Simulation summary

r²SCAN+rVV10 run on CrTlOCl4 [C2, no. 5], on the lattice of MoTlOCl4 finished: calculated E_gap = 0.74 eV
HSE06 hybrid DFT run on Pb6SnS3Se4 [Cm, no. 8] finished: calculated E_gap = 0.45 eV
r2SCAN meta-GGA run on Mn2FePb3 [Cmmm, no. 65], on the lattice of Mn2FeSn3 finished: calculated E_gap = 0.00 eV
DD-RSH-CAM run on Rb3K2LiAs2 [R-3m, no. 166], on the lattice of Rb3K2LiSb2 finished: calculated E_gap = 0.90 eV
Hartree-Fock run on Cd3MnTe4 [R3m], spins ferromagnetic finished: calculated E_gap = 7.22 eV
DFT (PBEsol) run on In2GeS [Pmn21] finished: calculated E_gap = 0.00 eV
r2SCAN meta-GGA run on CsHI2 [I4/mcm, no. 140], -1.5% uniaxial strain along [100], other dimensions held finished: calculated E_gap = 4.17 eV
HSE06+D3 run on O2ClF [Cc] finished: calculated E_gap = 5.85 eV
HSE06 hybrid DFT run on Cd4ZnHgS6 [P1] finished: calculated E_gap = 1.92 eV
MVS run on Hg2Mg5S4Se3 [R3m, no. 160] finished: calculated E_gap = 1.45 eV
HSE06 hybrid DFT run on Y2C3N6 [C2/m, no. 12], +1.2% biaxial strain in the (001) plane finished: calculated E_gap = 3.63 eV
DFT (PBEsol) run on CsKAu2Cl8 [C2, no. 5], +3% shear strain between [010] and [001] finished: calculated E_gap = 1.98 eV